Calculated properties

ordered As2Te0.5Se2.5, ultrathin sheet by HSE06@PBE -> calculated energy gap 1.93 eV
NbSe3TeW in #156, at a (0001) biaxial strain of -1% by rev-vdW-DF2 -> DOS within ~0.4 eV of EF 0.464 states/eV per atom
ordered PtGe0.5Si0.5 in #26, (010) face, 17.9 Å thin film by r2SCAN -> WF 4.66 eV
CdZn4S4Se in R3m, (11-20) surface, 7.8 Å film by PBE -> calculated minimum direct energy gap 2.159 eV
AlAsIn2Sb2 in #156, substitutional Cd on the In site (next to 3 As and 1 Sb), Cd doping level: 25% by PBEsol -> a-axis length 4.382 Å, cell parameter along the c axis 10.96 Å, average of the 4 shortest interatomic distances from the doping site 2.689 Å, ΔV/V (per-atom volumes) -0.804 %
intermetallic FeCoNi in #156 by LDA -> DOS within ~0.4 eV of EF 1.359 states/eV per atom, spin polarization P close to the Fermi level -33.61 %, highest spin magnetic moment among all atomic sites 2.250 μ_B
fluorite-type nickel disilicide, substitutional Mn on the Ni site, 1/8 substitution by r2SCAN+rVV10 -> DOS within ~0.4 eV of EF 0.224 states/eV per atom
Cd2TiSnO6 in R3 by PBE -> average volume per atom 13.1 Å3/atom
Mo3NbV2S12, sheet by PET-OMAD-S (machine-learned potential) -> mixing energy relative to isostructural MoVS4 and MoNbS4 sheets 1.446 meV/atom
ordered Mg0.5Zn0.5O in #160, (11-20) face, 4.9 Å thin film by HSE06@PBE -> calculated energy gap 3.76 eV [experimental value: Mg0.5Zn0.5O (alloy): band gap = 4.5 eV (film, metastable solid solution)]
intermetallic Li3Mg2 in #12, (100) face, 21.6 Å thin film by PBE+D3(BJ) (remark: doubtful: it includes the strain energy of another functional's geometry) -> surface formation energy 0.99 J/m²
ordered Hg0.5Zn0.5Se in #160, (11-20) face, 8.3 Å thin film by r2SCAN -> E_vac − E_VBM 5.82 eV
SnSiO4 in P-421m, neutral Sn-on-Si antisite, 24-atom cell by r2SCAN -> average outward displacement of the defect's nearest neighbors 0.173 Å, maximum change in position of a host atom 0.220 Å
ordered Hf0.5Ti0.5O2 in #11 by PBEsol -> average volume per atom 18.4 Å3/atom
CHfNZr in #123 by PBEsol -> DOS within ~0.4 eV of EF 0.224 states/eV per atom
Al5GeH18 in #8, intermediate pair by r2SCAN0 -> calculated maximum gap around the Fermi energy 2.706 eV, calculated E_gap (HOMO-LUMO) 2.706 eV
tin platinum sulfide (SnPtS4), ultrathin sheet by r2SCAN -> average nearest-neighbor distance ⟨dNN⟩ 2.426 Å, out-of-plane distance between the outermost atoms 2.798 Å, a-axis length 3.607 Å, length of lattice vector b 6.229 Å, mean separation ⟨d⟩ between sulfur and its 3 closest neighbors 2.481 Å
intermetallic Fe5Ni in #65 by PBEsol -> net magnetization 1.92 Bohr magnetons per atom
Cu4OSe in #215, substitutional Br on the Se site, 1/4 substitution by PBEsol -> substitution energy 1.85 eV
scandium gallium aluminum nitride (ScGaAl2N4) in #156 by PBE0 -> calculated maximum gap around the Fermi energy 4.994 eV, calculated E_gap (HOMO-LUMO) 4.994 eV
rock-salt sodium fluoride, substitutional Hg on the Na site, 1/16 substitution by HSE06@PBE -> calculated E_gap (HOMO-LUMO) 1.128 eV, total spin magnetic moment of the cell 1 μ_B, highest spin magnetic moment among all atomic sites 0.353 μ_B
ZnTe in F-43m, (110) surface, 17.3 Å film by PBEsol -> calculated minimum direct energy gap 1.560 eV [experimental value: bulk ZnTe (zinc blende, F-43m): band gap = 2.25 eV]
TaGe2 in P6222, (0001) surface, 11.2 Å film by PBEsol -> WF 4.40 eV
AlMo in Cmmm, (100) surface, 9.9 Å film by PBE -> surface formation energy 2.18 J/m²